Compound  Space group  System  Method  Remark  Lowest resonant phonon-scattering frequency (sharp or broad, from the scattering phase shifts) [THz]
4H-SiC  P63mc  Mo on C's site, 4H polytype, hexagonal (h) C site, neutral, Mo relaxed off the site, like an interstitial beside a vacancy  HSE06 (partly with r2SCAN force constants) + T-matrix  not checked against measurements; from a small supercell, whose images affect the defect strongly  5.3